Computed values

- SSeZr in P6<sub>3</sub>mc, No. 186, neutral Se vacancy defect, 24-atom supercell: rVV10 (remark: doubtful: the moment doesn't fit the electron count, so bands are partly filled on this k-mesh) net spin magnetisation per cell 1.755 μ_B, largest single-site spin moment (m<sub>max</sub>) 0.228 μ_B
- I in C2, No. 5, neutral lattice vacancy (site 3 of 4), 24-atom supercell: r2SCAN+D3(BJ) net spin magnetisation per cell 1 μ_B, largest single-site spin moment (m<sub>max</sub>) 0.124 μ_B
- ordered Mg<sub>0.4</sub>Cd<sub>0.6</sub>S<sub>0.2</sub>Te<sub>0.8</sub> in Cm, No. 8, Cu-for-Cd substitution (site 1 of 3), 1/9 substitution: HSE06 (remark: doubtful) net spin magnetisation per cell 0.500 μ_B, largest single-site spin moment (m<sub>max</sub>) 0.099 μ_B
- chalcopyrite CuInTe<sub>2</sub>, Hf-for-In substitution, 1/8 substitution: r2SCAN net spin magnetisation per cell 0.926 μ_B, largest single-site spin moment (m<sub>max</sub>) 0.422 μ_B
- Ba<sub>3</sub>O<sub>9</sub>Y<sub>4</sub> in R3, No. 146, Au-for-Y substitution (site 2 of 4), 1/8 substitution: BEEF-vdW (remark: doubtful: the cell's symmetry or starting geometry may have kept it from a lower structure) net spin magnetisation per cell 2 μ_B, largest single-site spin moment (m<sub>max</sub>) 0.681 μ_B
- Co<sub>2</sub>PdSc<sub>3</sub> in P4/mmm, No. 123, Al-for-Co substitution, 1/8 substitution: HSE06 (remark: doubtful) net spin magnetisation per cell 3.42 μ_B
- InAl3P4 in P-4m2, neutral In vacancy, 64-atom cell: r2SCAN+D3(BJ)-ATM net spin magnetisation per cell 1.001 μ_B, largest single-site spin moment (m<sub>max</sub>) 0.132 μ_B
- Cr<sub>3</sub>GaSe<sub>8</sub>Zn<sub>2</sub> in R-3m, No. 166, neutral Ga on the Cr site, 28-atom supercell: PBEsol (remark: not the ground state) net spin magnetisation per cell 14.95 μ_B, largest single-site spin moment (m<sub>max</sub>) 2.858 μ_B
- Ba<sub>2</sub>GeO<sub>6</sub>Zr in Fm-3m, No. 225, Al-for-Ge substitution, 1/4 substitution: r2SCAN+D3(BJ)-ATM (remark: doubtful) net spin magnetisation per cell 0.000 μ_B, largest single-site spin moment (m<sub>max</sub>) 0.000 μ_B
- AgCl<sub>6</sub>CrRb<sub>2</sub> in Fm-3m, No. 225, neutral Ag vacancy defect, 40-atom supercell: r2SCAN+rVV10 net spin magnetisation per cell 11 μ_B, largest single-site spin moment (m<sub>max</sub>) 2.840 μ_B
- CdMg<sub>4</sub>O<sub>6</sub>Zn in C2/m, No. 12, neutral Zn vacancy defect, 48-atom supercell: r2SCAN net spin magnetisation per cell 2 μ_B, largest single-site spin moment (m<sub>max</sub>) 0.177 μ_B
- keatite (O<sub>2</sub>Si), Al-for-Si substitution (site 1 of 2), 1/12 substitution: revTPSS net spin magnetisation per cell 1 μ_B, largest single-site spin moment (m<sub>max</sub>) 0.141 μ_B